Calculated properties

Crystal	Space group	Functional	Stiffness matrix element C33 [GPa]	Stiffness matrix element C44 [GPa]	Poisson's ratio ν$_{H}$ in the Hill approximation	Polycrystalline P-wave velocity [km/s]	Shear sound speed (polycrystalline) [km/s]	Debye temperature derived from elastic moduli [K]
tetragonal NbTaC$_{2}$	P4/nmm	DFT-PBEsol	787.0	185.6	0.215	7.567	4.559	675.4
tetragonal Al$_{5}$Ni$_{4}$Nb	P4/mmm	DFT-PBEsol	220.0	125.8	0.282	6.831	3.766	536.6